Calculated properties

| crystal | symmetry | theory | result |
|---|---|---|---|
| P2Ti5 | C2/c | r²SCAN | ρλ along the worst axis 24.7 ×10⁻¹⁶ Ω m² |
| Br6CdCs2H2 | C2/m | r2SCAN+rVV10 | per-atom electron population of the occupied Cs(5p) states 6.0; cesium 5p band centre (filled states only, valence band top at zero) -6.97 eV; per-atom electron population of the occupied Cd(4d) states 10; cadmium 4d band centre (filled states only, valence band top at zero) -7.29 eV; per-atom electron population of the occupied H(1s) states 0.5; hydrogen 1s band centre (filled states only, valence band top at zero) -5.84 eV |
| Ni5Cu2Sn | I4/mmm | r²SCAN | D_calc 9.53 g cm⁻³ |
| C8H7IO3 | P-1 | r2SCAN+rVV10 | per-atom electron population of the occupied I(5p) states 4.9; iodine 5p band centre (filled states only, valence band top at zero) -1.28 eV |